Computed values

DFT (PBEsol) run on fcc copper, B at an interstitial site, at the energy minimum of the migration path (remark: this method missed its lab check) finished: relaxation volume = 9.7 Å³